Ag3BeTe4 (space group I-42m, #121) / r²SCAN / shear modulus: 9 GPa / Young modulus: 25 GPa
Co23B6 (space group Fm-3m) / r²SCAN / shear modulus: 82 GPa / Young modulus: 221 GPa